When a selenium-for-oxygen substitution in m-ZrO2 (charge -1, spin 1/2, on the O site with 3 Zr at a mean 2.09 Å, about C1 symmetry, nucleus: Zr with 6 O at 2.14 to 2.27 Å and 1 Se at 2.49 Å, with the most spin) is calculated with r²SCAN on HSE06 geometries (remark: not checked against measurements), the ⁹¹Zr quadrupole coupling constant C_Q is -25.4 MHz.
When a tungsten-for-hafnium substitution in ordered Hf0.5Zr0.5O2 (space group Pc, No. 7) (polar orthorhombic phase, Hf and Zr in alternate (001) planes, charge 0, spin 1, about C1 symmetry, nucleus: Zr with 7 O at 2.04 to 2.26 Å, 3.44 Å from the atom with the most spin) is calculated with PBEsol on HSE06 geometries (remark: not checked against measurements), the ⁹¹Zr quadrupole coupling constant C_Q is 20.2 MHz.